GaHfNi(11-21) slab [P-62m, #189], NM calculation / r2SCAN / surface energy: 1.97 J/m2